* La3Ag4Al2 in C2/m: r2SCAN meta-GGA imaginary part of the dielectric constant due to interband transitions at 3 eV 6.8, imaginary part of the dielectric constant due to interband transitions at 5 eV 6.6
* gold tin silicide (Au3Sn2Si) in C2/c: r2SCAN meta-GGA imaginary part of the dielectric constant due to interband transitions at 3 eV 11, imaginary part of the dielectric constant due to interband transitions at 5 eV 5.2
* La4GaPS2 in P2/m: r²SCAN+rVV10 imaginary part of the dielectric constant due to interband transitions at 0.5 eV 30, imaginary part of the dielectric constant due to interband transitions at 0.75 eV 29, imaginary part of the dielectric constant due to interband transitions at 1 eV 23, imaginary part of the dielectric constant due to interband transitions at 1.25 eV 15, imaginary part of the dielectric constant due to interband transitions at 1.5 eV 11, imaginary part of the dielectric constant due to interband transitions at 2 eV 5.7
* TiCu3Zn in Cmcm: r2SCAN meta-GGA imaginary part of the dielectric constant due to interband transitions at 3 eV 14, imaginary part of the dielectric constant due to interband transitions at 5 eV 7.6
* tungsten cobalt phosphide (WCoP) in P-62m: r2SCAN meta-GGA imaginary part of the dielectric constant due to interband transitions at 0.5 eV 57, imaginary part of the dielectric constant due to interband transitions at 0.75 eV 30, imaginary part of the dielectric constant due to interband transitions at 1 eV 38, imaginary part of the dielectric constant due to interband transitions at 1.25 eV 34, imaginary part of the dielectric constant due to interband transitions at 1.5 eV 35, imaginary part of the dielectric constant due to interband transitions at 2 eV 20
* Ba-Pt-In-Sn compound BaPtIn2Sn in I4mm: r2SCAN meta-GGA imaginary part of the dielectric constant due to interband transitions at 0.5 eV 33, imaginary part of the dielectric constant due to interband transitions at 0.75 eV 26, imaginary part of the dielectric constant due to interband transitions at 1 eV 20, imaginary part of the dielectric constant due to interband transitions at 1.25 eV 20, imaginary part of the dielectric constant due to interband transitions at 1.5 eV 20, imaginary part of the dielectric constant due to interband transitions at 2 eV 19
* LaPdCuGe2 in I-4m2: r2SCAN meta-GGA imaginary part of the dielectric constant due to interband transitions at 0.5 eV 20, imaginary part of the dielectric constant due to interband transitions at 0.75 eV 23, imaginary part of the dielectric constant due to interband transitions at 1 eV 19, imaginary part of the dielectric constant due to interband transitions at 1.25 eV 12, imaginary part of the dielectric constant due to interband transitions at 1.5 eV 13, imaginary part of the dielectric constant due to interband transitions at 2 eV 12
* Sr-Cu-Al compound Sr2Cu5Al5 in Amm2: r2SCAN meta-GGA imaginary part of the dielectric constant due to interband transitions at 0.5 eV 90, imaginary part of the dielectric constant due to interband transitions at 0.75 eV 44, imaginary part of the dielectric constant due to interband transitions at 1 eV 26, imaginary part of the dielectric constant due to interband transitions at 1.25 eV 24, imaginary part of the dielectric constant due to interband transitions at 1.5 eV 25, imaginary part of the dielectric constant due to interband transitions at 2 eV 26
* FeNiPt2 in P4/mmm: r2SCAN meta-GGA imaginary part of the dielectric constant due to interband transitions at 3 eV 13, imaginary part of the dielectric constant due to interband transitions at 5 eV 5.8
* Mg14HfAl in Amm2: r2SCAN meta-GGA imaginary part of the dielectric constant due to interband transitions at 3 eV 7.0, imaginary part of the dielectric constant due to interband transitions at 5 eV 1.3
* Ba2PdPt3Zn4 in P-4m2: r2SCAN meta-GGA imaginary part of the dielectric constant due to interband transitions at 3 eV 11, imaginary part of the dielectric constant due to interband transitions at 5 eV 4.3
* strontium palladium phosphide (SrPd4P2) in P42/mnm: r2SCAN meta-GGA imaginary part of the dielectric constant due to interband transitions at 3 eV 8.9, imaginary part of the dielectric constant due to interband transitions at 5 eV 5.9
* Mg-Co-Sn compound Mg2Co3Sn in R-3m: r2SCAN meta-GGA imaginary part of the dielectric constant due to interband transitions at 0.5 eV 38, imaginary part of the dielectric constant due to interband transitions at 0.75 eV 42, imaginary part of the dielectric constant due to interband transitions at 1 eV 41, imaginary part of the dielectric constant due to interband transitions at 1.25 eV 33, imaginary part of the dielectric constant due to interband transitions at 1.5 eV 25, imaginary part of the dielectric constant due to interband transitions at 2 eV 19
* Ir-Au-In compound Ir3Au2In8 in Cmmm: r2SCAN meta-GGA imaginary part of the dielectric constant due to interband transitions at 0.5 eV 54, imaginary part of the dielectric constant due to interband transitions at 0.75 eV 53, imaginary part of the dielectric constant due to interband transitions at 1 eV 36, imaginary part of the dielectric constant due to interband transitions at 1.25 eV 26, imaginary part of the dielectric constant due to interband transitions at 1.5 eV 22, imaginary part of the dielectric constant due to interband transitions at 2 eV 14
* Ni3PdGa3Al in R3: r2SCAN meta-GGA imaginary part of the dielectric constant due to interband transitions at 3 eV 15, imaginary part of the dielectric constant due to interband transitions at 5 eV 10
* YSc2Cu4Ge2Si2 in Immm: r2SCAN meta-GGA imaginary part of the dielectric constant due to interband transitions at 3 eV 18, imaginary part of the dielectric constant due to interband transitions at 5 eV 10
* Ca-Al-Sn compound Ca4AlSn3 in Pmm2: r2SCAN meta-GGA imaginary part of the dielectric constant due to interband transitions at 3 eV 13, imaginary part of the dielectric constant due to interband transitions at 5 eV 6.1
* Y-Ru-Cu compound Y4Ru3Cu in P4/mmm: r2SCAN meta-GGA imaginary part of the dielectric constant due to interband transitions at 3 eV 10, imaginary part of the dielectric constant due to interband transitions at 5 eV 9.7
* Pd-Pt-Al compound Pd3Pt3Al2 in Pmmm: r2SCAN meta-GGA imaginary part of the dielectric constant due to interband transitions at 3 eV 15, imaginary part of the dielectric constant due to interband transitions at 5 eV 5.2
* Pd5GeSi in P4/mmm: r2SCAN meta-GGA imaginary part of the dielectric constant due to interband transitions at 0.5 eV 12, imaginary part of the dielectric constant due to interband transitions at 0.75 eV 43, imaginary part of the dielectric constant due to interband transitions at 1 eV 71, imaginary part of the dielectric constant due to interband transitions at 1.25 eV 55, imaginary part of the dielectric constant due to interband transitions at 1.5 eV 45, imaginary part of the dielectric constant due to interband transitions at 2 eV 23
* La-Ir-Ga compound La3Ir3Ga in Cmcm: r2SCAN meta-GGA imaginary part of the dielectric constant due to interband transitions at 3 eV 16, imaginary part of the dielectric constant due to interband transitions at 5 eV 8.6
* lanthanum palladium platinum arsenide (La2PdPt3As4) in P-4m2: r2SCAN meta-GGA imaginary part of the dielectric constant due to interband transitions at 0.5 eV 38, imaginary part of the dielectric constant due to interband transitions at 0.75 eV 42, imaginary part of the dielectric constant due to interband transitions at 1 eV 37, imaginary part of the dielectric constant due to interband transitions at 1.25 eV 21, imaginary part of the dielectric constant due to interband transitions at 1.5 eV 13, imaginary part of the dielectric constant due to interband transitions at 2 eV 14
* La-Au-In compound La5Au4In in P4/mmm: r2SCAN meta-GGA imaginary part of the dielectric constant due to interband transitions at 3 eV 5.7, imaginary part of the dielectric constant due to interband transitions at 5 eV 8.0
* Y-Rh-In compound Y12Rh6In in Im-3: r2SCAN meta-GGA imaginary part of the dielectric constant due to interband transitions at 3 eV 11, imaginary part of the dielectric constant due to interband transitions at 5 eV 7.0
* scandium zirconium nitride (ScZr3N) in Pm-3m: r2SCAN meta-GGA imaginary part of the dielectric constant due to interband transitions at 0.5 eV 69, imaginary part of the dielectric constant due to interband transitions at 0.75 eV 46, imaginary part of the dielectric constant due to interband transitions at 1 eV 28, imaginary part of the dielectric constant due to interband transitions at 1.25 eV 21, imaginary part of the dielectric constant due to interband transitions at 1.5 eV 22, imaginary part of the dielectric constant due to interband transitions at 2 eV 15
* TiCo6P4 in P-6m2: r2SCAN meta-GGA imaginary part of the dielectric constant due to interband transitions at 0.5 eV 30, imaginary part of the dielectric constant due to interband transitions at 0.75 eV 34, imaginary part of the dielectric constant due to interband transitions at 1 eV 30, imaginary part of the dielectric constant due to interband transitions at 1.25 eV 23, imaginary part of the dielectric constant due to interband transitions at 1.5 eV 24, imaginary part of the dielectric constant due to interband transitions at 2 eV 26
* strontium gallium silicide (Sr3Ga2Si3) in Cmcm: r2SCAN meta-GGA imaginary part of the dielectric constant due to interband transitions at 0.5 eV 37, imaginary part of the dielectric constant due to interband transitions at 0.75 eV 31, imaginary part of the dielectric constant due to interband transitions at 1 eV 16, imaginary part of the dielectric constant due to interband transitions at 1.25 eV 13, imaginary part of the dielectric constant due to interband transitions at 1.5 eV 9.6, imaginary part of the dielectric constant due to interband transitions at 2 eV 13
* Zr2TaRu5B2 in P4/mbm: r2SCAN meta-GGA imaginary part of the dielectric constant due to interband transitions at 0.5 eV 15, imaginary part of the dielectric constant due to interband transitions at 0.75 eV 11, imaginary part of the dielectric constant due to interband transitions at 1 eV 11, imaginary part of the dielectric constant due to interband transitions at 1.25 eV 14, imaginary part of the dielectric constant due to interband transitions at 1.5 eV 18, imaginary part of the dielectric constant due to interband transitions at 2 eV 25
* Cu2Sb2Se5 in C2/m: r²SCAN+rVV10 imaginary part of the dielectric constant due to interband transitions at 3 eV 14, imaginary part of the dielectric constant due to interband transitions at 5 eV 6.5
* Y-Mg-Zn compound Y4MgZn5 in P4/mmm: r2SCAN meta-GGA imaginary part of the dielectric constant due to interband transitions at 0.5 eV 63, imaginary part of the dielectric constant due to interband transitions at 0.75 eV 39, imaginary part of the dielectric constant due to interband transitions at 1 eV 33, imaginary part of the dielectric constant due to interband transitions at 1.25 eV 28, imaginary part of the dielectric constant due to interband transitions at 1.5 eV 25, imaginary part of the dielectric constant due to interband transitions at 2 eV 17
* Mg-Ni-Al compound Mg3Ni4Al in P4/mmm: r2SCAN meta-GGA imaginary part of the dielectric constant due to interband transitions at 3 eV 9.2, imaginary part of the dielectric constant due to interband transitions at 5 eV 5.2
* magnesium aluminum germanide (MgAl2Ge2) in P-3m1: r2SCAN meta-GGA imaginary part of the dielectric constant due to interband transitions at 0.5 eV 1.2, imaginary part of the dielectric constant due to interband transitions at 0.75 eV 0.45, imaginary part of the dielectric constant due to interband transitions at 1 eV 0.33, imaginary part of the dielectric constant due to interband transitions at 1.25 eV 0.41, imaginary part of the dielectric constant due to interband transitions at 1.5 eV 1.4, imaginary part of the dielectric constant due to interband transitions at 2 eV 7.3